1. La$_{2}$Pd$_{3}$InSi$_{4}$ (P$\bar{4}$m2), neutral indium antisite on the silicon site (site 2 of 3), calculated in a cell of 30 atoms: r2SCAN mean outward relaxation of the nearest neighbours around the defect 0.160 Å, greatest distance moved by any host atom 0.160 Å
2. ordered Cd$_{0.875}$Zn$_{0.125}$S (Imm2), neutral missing cadmium atom (site 4 of 4), calculated in a cell of 32 atoms: r2SCAN mean outward relaxation of the nearest neighbours around the defect 0.107 Å, greatest distance moved by any host atom 0.120 Å
3. ordered GaP$_{0.8}$Sb$_{0.2}$ (Cm), neutral missing phosphorus atom (site 3 of 4), calculated in a cell of 30 atoms: r2SCAN mean outward relaxation of the nearest neighbours around the defect -0.157 Å, greatest distance moved by any host atom 0.502 Å
4. YAgSeTe (Cmm2), neutral missing silver atom, calculated in a cell of 32 atoms: r2SCAN mean outward relaxation of the nearest neighbours around the defect -0.056 Å, greatest distance moved by any host atom 0.352 Å
5. Sc6Ir5Pt (Cmmm), neutral Sc-on-Ir antisite (site 1 of 3), 36-atom cell: r2SCAN mean outward relaxation of the nearest neighbours around the defect 0.024 Å, greatest distance moved by any host atom 0.154 Å
6. ordered HfS$_{1.25}$Se$_{0.75}$ (P3m1), neutral missing sulfur atom (site 1 of 5), calculated in a cell of 36 atoms: r²SCAN+D3(BJ) mean outward relaxation of the nearest neighbours around the defect 0.315 Å, greatest distance moved by any host atom 0.333 Å
7. ordered Cd$_{0.25}$Hg$_{0.5}$Zn$_{0.25}$Te (R3m), neutral mercury antisite on the zinc site, calculated in a cell of 32 atoms: r2SCAN mean outward relaxation of the nearest neighbours around the defect 0.134 Å, greatest distance moved by any host atom 0.154 Å
8. Ti10VSb5 (C2), neutral Sb vacancy (next to 8 Ti and 2 V), 32-atom cell: r2SCAN mean outward relaxation of the nearest neighbours around the defect -0.246 Å, greatest distance moved by any host atom 1.065 Å
9. Pt$_{3}$NiCu$_{4}$ (Amm2), neutral missing platinum atom (next to 5 Cu, 1 Ni and 6 Pt), calculated in a cell of 32 atoms: r2SCAN mean outward relaxation of the nearest neighbours around the defect -0.055 Å, greatest distance moved by any host atom 0.116 Å
10. GaAl4B3N8 (Cm), neutral N vacancy (site 5 of 8), 48-atom cell: r2SCAN mean outward relaxation of the nearest neighbours around the defect -0.050 Å, greatest distance moved by any host atom 0.140 Å
11. YGa$_{6}$ (P4/nbm), neutral yttrium antisite on the gallium site (5-fold site), calculated in a cell of 28 atoms: r2SCAN mean outward relaxation of the nearest neighbours around the defect 0.341 Å, greatest distance moved by any host atom 0.690 Å
12. U2W (I4/mmm), neutral U-on-W antisite, 27-atom cell: r2SCAN mean outward relaxation of the nearest neighbours around the defect -0.044 Å, greatest distance moved by any host atom 0.089 Å
13. Ba$_{2}$NiGe (R3m), neutral missing germanium atom, calculated in a cell of 28 atoms: r2SCAN mean outward relaxation of the nearest neighbours around the defect 0.370 Å, greatest distance moved by any host atom 0.370 Å
14. Ir$_{2}$RhGa$_{4}$ (I4/mmm), neutral rhodium antisite on the iridium site, calculated in a cell of 28 atoms: r2SCAN mean outward relaxation of the nearest neighbours around the defect -0.002 Å, greatest distance moved by any host atom 0.014 Å
15. NbCuAl (I4mm), neutral missing niobium atom, calculated in a cell of 27 atoms: r2SCAN mean outward relaxation of the nearest neighbours around the defect -0.012 Å, greatest distance moved by any host atom 0.096 Å
16. Pb$_{6}$STe$_{5}$ (P$\bar{1}$), neutral sulfur antisite on the tellurium site (site 3 of 3), calculated in a cell of 24 atoms: r2SCAN mean outward relaxation of the nearest neighbours around the defect -0.123 Å, greatest distance moved by any host atom 0.372 Å
17. Cu14ZnIn (P4/mmm), neutral Cu vacancy (site 4 of 5), 32-atom cell: r2SCAN mean outward relaxation of the nearest neighbours around the defect -0.028 Å, greatest distance moved by any host atom 0.039 Å
18. TiIrGe (Pnma), neutral titanium antisite on the germanium site, calculated in a cell of 24 atoms: r2SCAN mean outward relaxation of the nearest neighbours around the defect 0.043 Å, greatest distance moved by any host atom 0.298 Å
19. Sc$_{4}$Pt$_{2}$PdAg (R$\bar{3}$m), neutral scandium antisite on the platinum site, calculated in a cell of 32 atoms: r2SCAN mean outward relaxation of the nearest neighbours around the defect 0.139 Å, greatest distance moved by any host atom 0.195 Å
20. CaScPt$_{2}$Ga$_{2}$ (P$\bar{3}$m1), neutral scandium antisite on the platinum site, calculated in a cell of 36 atoms: r2SCAN mean outward relaxation of the nearest neighbours around the defect 0.118 Å, greatest distance moved by any host atom 0.451 Å
21. Ti$_{2}$NbCo$_{3}$ (Imma), neutral cobalt antisite on the titanium site (12-fold site), calculated in a cell of 24 atoms: r2SCAN mean outward relaxation of the nearest neighbours around the defect -0.021 Å, greatest distance moved by any host atom 0.263 Å
22. Zn$_{2}$GeO$_{4}$ (R$\bar{3}$), neutral missing oxygen atom (site 2 of 4), calculated in a cell of 42 atoms: r2SCAN mean outward relaxation of the nearest neighbours around the defect -0.191 Å, greatest distance moved by any host atom 0.377 Å
23. Pb$_{6}$SnSe$_{4}$Te$_{3}$ (Cm), neutral selenium antisite on the lead site (site 4 of 6), calculated in a cell of 42 atoms: r2SCAN mean outward relaxation of the nearest neighbours around the defect 0.049 Å, greatest distance moved by any host atom 0.212 Å
24. Pb$_{3}$SnSSe$_{3}$ (P1), neutral selenium antisite on the tin site, calculated in a cell of 32 atoms: HSE06 mean outward relaxation of the nearest neighbours around the defect 0.062 Å, greatest distance moved by any host atom 0.571 Å
25. Pd4Au3In2 (C2/m), neutral In vacancy, 36-atom cell: r2SCAN mean outward relaxation of the nearest neighbours around the defect -0.039 Å, greatest distance moved by any host atom 0.130 Å
26. AuCu$_{2}$Sn$_{3}$ (R$\bar{3}$c), neutral missing tin atom, calculated in a cell of 24 atoms: r2SCAN mean outward relaxation of the nearest neighbours around the defect 0.001 Å, greatest distance moved by any host atom 0.110 Å
27. LiAg$_{2}$SbS$_{4}$ (I$\bar{4}$), neutral silver antisite on the antimony site, calculated in a cell of 32 atoms: r2SCAN mean outward relaxation of the nearest neighbours around the defect 0.039 Å, greatest distance moved by any host atom 0.201 Å
28. MgCoZn$_{11}$ (P$\bar{1}$), neutral missing zinc atom (next to 2 Co and 8 Zn), calculated in a cell of 26 atoms: r2SCAN mean outward relaxation of the nearest neighbours around the defect -0.108 Å, greatest distance moved by any host atom 0.183 Å
29. La$_{2}$ZrPd$_{9}$ (P4/mmm), neutral zirconium antisite on the lanthanum site, calculated in a cell of 24 atoms: r2SCAN mean outward relaxation of the nearest neighbours around the defect -0.071 Å, greatest distance moved by any host atom 0.115 Å
30. SnZr$_{2}$MoS$_{8}$ (C2/m), neutral missing zirconium atom, calculated in a cell of 24 atoms: r2SCAN mean outward relaxation of the nearest neighbours around the defect 0.032 Å, greatest distance moved by any host atom 0.362 Å
31. LuF$_{3}$ (Pm$\bar{3}$m), neutral missing lutetium atom, calculated in a cell of 32 atoms: HSE06 mean outward relaxation of the nearest neighbours around the defect 0.071 Å, greatest distance moved by any host atom 1.320 Å
32. TaNb3C2 (Pmn21), neutral Nb vacancy (site 1 of 3), 24-atom cell: r2SCAN mean outward relaxation of the nearest neighbours around the defect 0.021 Å, greatest distance moved by any host atom 0.092 Å